Simulation summary

monoclinic K3NaW2O8 (space group #15) by r²SCAN -> hole effective mass at 3° from the normal to the bc plane 8.1 m_e, mh* along b 10 m_e
triclinic Mn5Ti(PO4)6 (space group #1) by r²SCAN+U -> hole mass 17° off [101] 1.4 m_e, hole mass 6° off [1−1−1] 6.5 m_e, hole mass 17° off [110] 12 m_e
orthorhombic CsCoScSe3 (space group #63) by r²SCAN+rVV10 -> hole effective mass along c 0.40 m_e, mh* along a 0.76 m_e
monoclinic Cs3Rb2NaBr6 (space group #12) by r²SCAN+rVV10 -> hole mass 13° off [101] 3.9 m_e, hole mass 13° off [10−1] 4.3 m_e, mh* along b 4.4 m_e
hexagonal Cs3Mo2I9 (space group #194) by r²SCAN+U+rVV10 -> in-plane (ab) hole effective mass 2.0 m_e, hole effective mass along c 3.8 m_e
orthorhombic Na2MgTeS4 (space group #74) by r²SCAN -> hole effective mass along c 0.41 m_e, mh* along b 1.3 m_e, mh* along a 2.2 m_e
tetragonal Ba4Np3S10 (space group #139) by r²SCAN+rVV10 -> in-plane (ab) hole effective mass 1.5 m_e, hole effective mass along c 4.7 m_e
monoclinic Rb3Ag2PuCl9 (space group #12) by r²SCAN+rVV10 -> mh* normal to the bc plane 2.2 m_e, mh* along b 8.2 m_e, hole effective mass along c 13 m_e
monoclinic BaCu3V2O8(OH)2 (space group #12) by r²SCAN -> mh* along a 3.8 m_e, mh* along b 4.5 m_e
monoclinic Na3DyTm2Te6 (space group #12) by r²SCAN+rVV10 -> mh* along b 0.36 m_e, mh* along a 0.36 m_e, effective hole mass along the ab-plane normal 2.5 m_e
C15H15NO5 (space group P-1) by r²SCAN+rVV10 -> hole effective mass at 10 degrees from the crystallographic c direction 3.4 m_e, hole effective mass at 10° from the normal to the bc plane 3.9 m_e
monoclinic FrGdW2O8 (space group #15) by r²SCAN+U -> effective mass of holes at 15° to the ab-plane normal 1.2 m_e, hole effective mass mh* at 15° from [100] 3.5 m_e, mh* along b 3.6 m_e
triclinic C10H12FeN6O2PdS4 (space group #2) by r²SCAN+rVV10 -> hole mass 3° off [1−10] 0.54 m_e, effective mass of holes at 4° to the ab-plane normal 0.88 m_e
α-vanadyl sulfate by r²SCAN+U+rVV10 -> in-plane (ab) hole effective mass 6.4 m_e, hole effective mass along c 16 m_e
Ac(CN2)Br (space group P21/m) by r²SCAN -> mh* along a 0.80 m_e, mh* along b 3.0 m_e, effective hole mass along the ab-plane normal 30 m_e
rhombohedral K3NpPu3Se8 (space group #166) by r²SCAN+rVV10 -> in-plane (ab) hole effective mass 1.2 m_e
tetragonal SrCu4TiO(PO4)4 (space group #90) by r²SCAN -> in-plane (ab) hole effective mass 22 m_e
hexagonal Cu6WSiS8 (space group #186) by r²SCAN -> in-plane (ab) hole effective mass 2.1 m_e, hole effective mass along c 1.3 m_e
triclinic C6H6CdN10O2S (space group #2) by r²SCAN+rVV10 -> hole mass 5° off [110] 4.7 m_e, hole mass 28° off [1−10] 13 m_e
triclinic MgV4O10 (space group #2) by r²SCAN+U -> effective mass of holes at 34° to the ac-plane normal 1.7 m_e, hole effective mass at 7 degrees from the crystallographic c direction 3.7 m_e
Bi2N2Se3 (space group P-1) by r²SCAN+rVV10 -> hole mass 23° off [1−1−1] 0.68 m_e, hole effective mass at 25° from the normal to the bc plane 1.2 m_e, hole mass 16° off [1−11] 2.2 m_e
orthorhombic Cs2MoBr5Cl (space group #42) by r²SCAN+U+rVV10 -> mh* along b 1.8 m_e, mh* along a 2.6 m_e, hole effective mass along c 12 m_e
monoclinic CdZn2Cl6 (space group #15) by r²SCAN+rVV10 -> mh* along b 2.8 m_e, hole effective mass at 14 degrees from the crystallographic c direction 3.5 m_e, hole effective mass at 14° from the normal to the bc plane 13 m_e
monoclinic LiNb(PO4)2 (space group #12) by r²SCAN -> mh* along b 1.8 m_e, hole mass 2° off [101] 7.8 m_e, hole mass 2° off [10−1] 38 m_e